Simulation summary

When La5Si4 (P41212, tetragonal) is calculated with r²SCAN, the bulk modulus is 59 GPa.

When the (01-11) Sn2AuNi surface (P-3m1, trigonal) (spin-unpolarized) is calculated with LDA, the surface energy is 1.2 J/m².

When Ag16LaCa7Te16 (P-3m1, trigonal) is calculated with HSEsol, the density is 6.46 g/cm³ and the energy above competing phases is 42 meV/atom.

We ran HSE06 on Ge3As2Te6 (R-3m) and found that its calculated least direct gap is 0.65 eV.

When Sc31GaO64 (Cm, monoclinic) is calculated with r²SCAN, the volume is 10 Å³ per atom.

When CdHg4S5 (P3m1, trigonal) is calculated with HSE06+D3, the net moment is 0.0 μB per atom.

When Bi2In4S9 (P21/m) is calculated with r2SCAN+rVV10, the shear modulus is 22 GPa and the Young's modulus is 55 GPa.

We ran HSE06 on NiZnLa2O6 (R-3, rhombohedral) and found that its volume is 11 Å³ per atom.

When GaY6Te3Se2 (C2/m, monoclinic) (temperature: 300) is calculated with Boltzmann equation in r2SCAN+rVV10 (remark: without scattering by electrons; metallic, and in good metals electrons carry most of the heat; the lattice part leaves out scattering by electrons, so may be too high), the mean lattice thermal conductivity at 300 K by the Boltzmann equation in r2SCAN is 11.44 W/(m K), the lattice thermal conductivity in its worst direction at 300 K by the Boltzmann equation in r2SCAN is 9.96 W/(m K) and the ratio of the best direction's lattice thermal conductivity to the worst's at 300 K by the Boltzmann equation in r2SCAN is 1.32.

When the point defect Ni_i in Si2BAs (I-42d, tetragonal) is calculated with the study of a defect (r2SCAN, against HSE06's band edges), the defect's formation energy in mid-gap, under the growth that favours it is 2.27 eV and the interstitial's formation energy in mid-gap, from its element is 1.21 eV.

When CrYO3 (Pnma, orthorhombic) is calculated with r2SCAN+U, the net moment is 0.0 μB per atom.

When Sc8BiS4 (I4/m, tetragonal) is calculated with r2SCAN+rVV10, the volume is 21 Å³ per atom.

We ran a hydrogen-like model (on r2SCAN+rVV10's band mass) on Br on S's site in Hg3ZnS4 (P-43m) (remark: a hydrogen-like estimate) and found that its defect's donor level, below the conduction-band bottom is 0.00 eV and its defect's deepest level, from the nearer band edge is 0.00 eV.

We ran r²SCAN on 6H-IrSrO3 (C2/c, monoclinic) and found that its density is 8.57 g/cm³, its energy above competing phases is 37 meV/atom, its cohesive energy is 5.30 eV/atom and its states at Fermi level is 0.40 per eV per atom.

When InMnCo2 (Fm-3m, cubic) is calculated with r²SCAN, the volume is 14 Å³ per atom.

We ran r²SCAN on the point defect O_i in Hf4ScN5 (R-3m, rhombohedral) and found that its binding energy of one added O atom is 1.00 eV, its volume that one added O atom takes up is 12.0 Å³ and its change of the cell's net moment with one O atom added is 0.00 μB.

When Ga7In8FeSb16 (I-42m, tetragonal) is calculated with HSE06, the calculated band gap is 0.0 eV.

When a neutral N vacancy in ScTi4N5 (I4/m) is calculated with r²SCAN, the change of the net moment by a vacancy is 0.00 μB.

We ran r²SCAN on wurtzite BeO (P63mc, hexagonal) and found that its net moment is 0.0 μB per atom.

When the (001) WVTa surface (P4/nmm, tetragonal) is calculated with r²SCAN, the work function is 3.7 eV.

When Hf3N4 (Pnma, orthorhombic) is calculated with r²SCAN, the energy of formation is -1.8 eV per atom.

We ran r²SCAN on the (21-30) ZnNiLa surface (P-62m, hexagonal) (spin-unpolarized) and found that its surface energy is 1.1 J/m².

When ZnMnCl4 (R-3m) is calculated with r2SCAN+U+rVV10, the density is 3.32 g/cm³ and the energy above competing phases is 14 meV/atom.

When Ge4TeSe3 (R3m, rhombohedral) is calculated with r2SCAN+rVV10, the calculated band gap is 0.2 eV.

We ran r²SCAN on Ga2Co3Mn (Cmmm, orthorhombic) and found that its energy of formation is -0.2 eV per atom.

When Y2HfS5 (Pnma) is calculated with r2SCAN+rVV10, the net moment is 0.0 μB per atom.

When Bi6Sr4O19 (I23, cubic) is calculated with r²SCAN, the shear modulus is 31 GPa and the Young's modulus is 78 GPa.

We ran r2SCAN, harmonic on Hf2CBi (P63/mmc, hexagonal) and found that its lowest optical phonon at Γ (negative if imaginary) by r2SCAN is 49 cm⁻¹, its highest phonon at Γ without the LO shift by r2SCAN is 561 cm⁻¹, its lowest phonon among the waves that double the cell (negative if imaginary) by r2SCAN is 28 cm⁻¹, its most imaginary phonon (negative, or 0 if there is none) by r2SCAN is 0 cm⁻¹, its top of the phonon spectrum by r2SCAN is 561 cm⁻¹ and its mean phonon frequency by r2SCAN is 219 cm⁻¹.

We ran r²SCAN on InS (I4/mmm) and found that its density is 5.46 g/cm³, its energy above competing phases is 44 meV/atom and its cohesive energy is 3.34 eV/atom. In experiments on InS (Pnnm), the density is 5.18 g/cm³.

When the (103) Al4PtOs3 surface (P4/mmm, tetragonal) is calculated with r²SCAN, the surface energy is 2.4 J/m².

When 1T-ZrS2 (P-3m1, trigonal) is calculated with rev-vdW-DF2, the net moment is 0.0 μB per atom.

When MgSb2O6 (P-31m) is calculated with r2SCAN+rVV10, the shear modulus is 73 GPa and the Young's modulus is 187 GPa.